* Pd<sub>7</sub>Te<sub>3</sub>(11-2) slab [#12]: r2SCAN meta-GGA work function 4.7 eV
* sudburyite (PdSb), (10-11) facet: r2SCAN+rVV10 work function 4.8 eV
* CsCl-type IrGa [Pm-3m], (210) surface: r2SCAN meta-GGA work function 4.7 eV
* Re<sub>3</sub>TaZr<sub>2</sub>(21-31) slab [#166]: r2SCAN meta-GGA work function 3.8 eV